First-principles data

At the r2SCAN meta-GGA level, CrSiSe2F [P4/mmm] shows a C11 of 160 GPa, a C12 of 59.8 GPa, a C13 of 14.3 GPa, a C33 of 197 GPa, a C44 of 21.7 GPa and a C66 of 68.1 GPa.